{"compound": "Cl-modified TiN(100) (N → 3 Cl, 2.8 per nm²), initially bare", "system": "recoil ejection of TiCl2 from the surface, kick along the outward normal to the group TiCl2 as a whole with ligands that it shared with its neighbours, which has 3 Ti-N and 5 Cl-Ti bonds to the surface and whose Ti lies 2.69 Å below the highest atom, 0.71 nm² cell at 0 K, one trajectory after a recoil of 11.29 eV", "method": "r2SCAN molecular dynamics", "mag. moment on the TiCl2 (atomic spheres, 13.69 fs) [Bohr magnetons]": 0.00, "mag. moment on the TiCl2 (atomic spheres, 27.9 fs) [Bohr magnetons]": 1.10, "mag. moment on the TiCl2 (atomic spheres, 43.75 fs) [Bohr magnetons]": 1.30, "mag. moment on the TiCl2 (atomic spheres, 60.03 fs) [Bohr magnetons]": 1.39, "mag. moment on the TiCl2 (atomic spheres, 84.21 fs) [Bohr magnetons]": 1.28, "mag. moment on the TiCl2 (atomic spheres, 108.21 fs) [Bohr magnetons]": 1.21}